Task: estimate the r2SCAN + spin-orbit coupling result for Ni5GeSe2 in I4/mmm.
Answer: magnetocrystalline anisotropy coefficient -0.15 MJ/m³ and MAE -0.026 meV per magnetic atom

Task: estimate the r²SCAN result for HgAlF5 in Immm.
Answer: Hg-site V_zz -17.3 ×10²¹ V/m², EFG asymmetry parameter η at the Hg site 0.76, Hg quadrupolar coupling constant C_Q (absolute value) 162 MHz and position of the highest-frequency peak in the mercury NQR spectrum 88.2 MHz

Task: estimate the r2SCAN+rVV10 result for P-43m Cu3TaTe4(100) on F-43m AlP(100).
Answer: work of separation per unit area 0.59 J/m² and potential step due to the interface dipole -0.46 eV

Q: What does r2SCAN shifted to the HSE06 gap + spin-orbit coupling give for monoclinic GaHPo in No. 8?
A: The threshold energy for direct absorption of 10 per micrometer is 2.20 eV.

Task: estimate the r2SCAN+rVV10 with HSE06 band edges result for AlInAs2(100) [P-4m2] [zincblende (110)] deposited on SnS(100) [Pnma] (remark: this method missed its lab check).
Answer: ΔE_v (AlInAs2 relative to SnS) 0.26 eV and ΔE_c (AlInAs2 relative to SnS) 0.52 eV

Task: estimate the r²SCAN result for cubic Er4Ir7Ge6 in No. 229.
Answer: Ge-site V_zz 0.59 ×10²¹ V/m², Ge quadrupolar coupling constant C_Q (absolute value) 2.81 MHz and position of the highest-frequency peak in the germanium NQR spectrum 0.468 MHz

Task: estimate the r2SCAN + spin-orbit coupling result for monoclinic AgFeP2O7 in No. 14.
Answer: MAE 0.043 meV per magnetic atom

Q: What does HSE06 + spin-orbit coupling give for holes in hexagonal CaAuP in No. 194?
A: The maximum power factor per unit relaxation time (PF/τ) at 300 K is 3.6 ×10¹⁰ W/(m K² s), the maximum power factor per unit relaxation time (PF/τ) at 600 K is 11 ×10¹⁰ W/(m K² s) and the maximum power factor per unit relaxation time (PF/τ) at 900 K is 18 ×10¹⁰ W/(m K² s).

Task: estimate the r²SCAN result for cubic Nb6PtSb in No. 200.
Answer: elastic anisotropy index Aᵁ 0.47

Q: What does r2SCAN + spin-orbit coupling give for Fe3Pt13 in Amm2?
A: The magnetocrystalline anisotropy coefficient is 1.28 MJ/m³, the MAE is 0.64 meV per magnetic atom and the anisotropy field is 4.3 T.

Task: estimate the r2SCAN + spin-orbit coupling result for orthorhombic Sr2FeIr2 in No. 71.
Answer: orbital moment per Ir atom (M ∥ c) 0.031 Bohr magnetons, orbital moment of Fe with magnetisation in the [1 0.22 0] direction 0.076 Bohr magnetons and orbital moment of Ir with magnetisation in the [1 0.22 0] direction 0.074 Bohr magnetons

Task: estimate the r²SCAN result for tetragonal SrRhAuGa2 in No. 129.
Answer: Au-site V_zz -5.74 ×10²¹ V/m², EFG asymmetry parameter η at the Au site 0.00, Au quadrupolar coupling constant C_Q (absolute value) 76.0 MHz and position of the highest-frequency peak in the gold NQR spectrum 38.0 MHz

Q: What does r²SCAN give for hexagonal Zr4AuGaC2 in No. 187?
A: The C-site V_zz is 0.11 ×10²¹ V/m².

Q: What does r²SCAN give for cubic Rh2CoGa in No. 225?
A: The magnetic moment per atom is 0.78 μ_B/atom.

Q: What does r²SCAN give for Pd3AuAl4 in R3?
A: The Au-site V_zz is -2.11 ×10²¹ V/m² and the EFG asymmetry parameter η at the Au site is 0.00.

Task: estimate the r²SCAN result for Rh2AuBi2 in P4/mbm.
Answer: EFG asymmetry parameter η at the Rh site 0.56, Au-site V_zz 19.6 ×10²¹ V/m², EFG asymmetry parameter η at the Au site 0.00, Au quadrupolar coupling constant C_Q (absolute value) 260 MHz and position of the highest-frequency peak in the gold NQR spectrum 130 MHz

Q: What does r2SCAN+U give for rhombohedral Bi2ZnCoO6 in No. 146?
A: The Bi c-axis RMS displacement at 298 K is 0.075 Å, the r.m.s. amplitude of thermal vibration of Bi transverse to the c-axis at T = 298 K is 0.075 Å, the Zn c-axis RMS displacement at 298 K is 0.086 Å, the r.m.s. amplitude of thermal vibration of Zn transverse to the c-axis at T = 298 K is 0.079 Å, the Co c-axis RMS displacement at 298 K is 0.066 Å and the r.m.s. amplitude of thermal vibration of Co transverse to the c-axis at T = 298 K is 0.060 Å.

Task: estimate the r2SCAN+U+rVV10 result for triclinic NaFe2Br8 in No. 2.
Answer: conduction-band effective mass at 12° from [01−1] 48 m_0

Task: estimate the HSE06 with a spin-orbit shift result for BiITe on MoSe2.
Answer: computed bandgap of MoSe2 1.795 eV and computed bandgap of BiITe 0.974 eV

Task: estimate the r2SCAN+rVV10 result for tetragonal Ni2WSe4 in No. 121.
Answer: rms atomic displacement of nickel per Cartesian direction at 298 K 0.131 Å, rms atomic displacement of tungsten per Cartesian direction at 298 K 0.097 Å and rms atomic displacement of selenium per Cartesian direction at 298 K 0.124 Å

Task: estimate the HSE06 result for F incorporated on the Se sublattice in rhombohedral Ge2TeSe in No. 160.
Answer: (+/0) defect level above the top of the valence band 0.17 eV, (+/0) defect level below the bottom of the conduction band 0.28 eV, (0/-) defect level above the top of the valence band 0.23 eV and (0/-) defect level below the bottom of the conduction band 0.22 eV

Task: estimate the r²SCAN result for La2Ir2Ga in Immm.
Answer: Ir quadrupolar coupling constant C_Q (absolute value) 716 MHz and position of the highest-frequency peak in the iridium NQR spectrum 386 MHz

Q: What does r²SCAN give for cubic ZrFe4Al in No. 216?
A: The Young's modulus is 180 GPa.

Task: estimate the r2SCAN+rVV10 result for the CaMg2N2(0001) [P-3m1]/InN(0001)A [P63mc] interface.
Answer: potential step due to the interface dipole -0.75 eV